Calculated properties

* Zr₂SbSe₂ in R3̄m: r2SCAN+rVV10 Sb quadrupolar coupling magnitude 81.4 MHz, highest-frequency Sb NQR line 24.4 MHz, Se-site V_zz 0.68 ×10²¹ V/m², electric field gradient asymmetry η at the selenium nucleus 0.00
* LuSBr in Pmmn: r2SCAN+rVV10 S quadrupolar coupling magnitude 1.67 MHz, highest-frequency S NQR line 0.886 MHz, Br-site V_zz -9.88 ×10²¹ V/m², electric field gradient asymmetry η at the bromine nucleus 0.30, Br quadrupolar coupling magnitude 73.7 MHz, highest-frequency Br NQR line 37.4 MHz